Calculations on a 4-atom Bi cluster on bare wurtzite ZnO(10-10) (lowest heaped or upright form) with r²SCAN+rVV10 yield a closest Bi···Bi contact within the cluster of 2.92 Å, a min. distance to a surface oxygen atom of 2.74 Å, a cluster net charge from Bader analysis of 0.51 e, a net Hirshfeld spin moment of the cluster of 0.0 μ_B and a cluster–support adhesion energy, E_adh (gas-phase cluster fixed in the adsorbed geometry as reference, positive for binding) of 2.05 eV.

With r²SCAN+rVV10, we obtain for Bi_4 cluster on uncovered β-Si3N4(0001) (lowest-energy 2D structure, lying flat) (remark: the surface is metastable, as it has a lower form) a closest Bi···Bi contact within the cluster of 3.18 Å, a min. distance to a surface nitrogen atom of 2.17 Å, a cluster net charge from Bader analysis of 1.81 e, a net Hirshfeld spin moment of the cluster of 0.0 μ_B and a cluster–support adhesion energy, E_adh (gas-phase cluster fixed in the adsorbed geometry as reference, positive for binding) of 10.08 eV.

With r²SCAN+rVV10, we obtain for Bi_6 on clean TaC(100) (lowest-energy non-flat-lying structure) a closest Bi···Bi contact within the cluster of 3.13 Å, a min. distance to a surface carbon atom of 2.32 Å, a cluster net charge from Bader analysis of -0.09 e, a net Hirshfeld spin moment of the cluster of 0.0 μ_B and a cluster–support adhesion energy, E_adh (gas-phase cluster fixed in the adsorbed geometry as reference, positive for binding) of 8.10 eV.